Na3N (P6/mmm), O substituting for N, 1 in 8
functional: r2SCAN meta-GGA
remark: doubtful: it includes the strain energy of another functional's geometry
substitution energy: -4.22 eV

lithium tetraselenophosphate (I-42m, tetragonal)
functional: HSE06 hybrid DFT
calculated band gap: 2.91 eV

MnP-type palladium monosilicide (Pnma, orthorhombic), (010) surface, t_film = 3.5 Å
functional: DFT-LDA
surface energy: 1.80 J/m²

discandium trisulfide (C2/m, monoclinic), substitutional Se impurity at the S site (SeS) (site 1 of 2), substituted fraction x = 1/18
functional: GGA-PBEsol
lattice constant a: 6.326 Å
lattice constant b: 10.96 Å
lattice constant c: 6.304 Å
mean distance from the doped site to its 4 nearest neighbours: 2.656 Å
change in volume per atom: 0.697 %

Pb3Si2C3, neutral C-site vacancy (VC) (site 2 of 3) in a sheet, cell size N_atoms = 32
functional: GGA-PBEsol
remark: doubtful
density of states within about 0.4 eV of the Fermi level: 0.267 states/eV per atom

face-centered cubic palladium, (111) surface, t_film = 9.1 Å
functional: GGA-PBE
density of states within about 0.2 eV of the Fermi level: 2.344 states/eV per atom

LaSeBr (Pnma, orthorhombic)
functional: GGA-PBE
lattice constant a: 7.831 Å
lattice constant b: 4.519 Å
lattice constant c: 9.542 Å
density: 5.858 g/cm³
mean distance to the nearest neighbour: 3.045 Å
shortest distance between two atoms: 3.043 Å

In2GaAl2P5 (Cm, monoclinic), (010) surface, t_film = 7.9 Å
functional: r2SCAN meta-GGA
electron affinity: 4.08 eV